Task: estimate the SevenNet-0 (machine-learned potential) result for the (100) surface of Rh5Ge3 (Pbam) (8.1 Å film).
Answer: surface energy 1.51 J/m²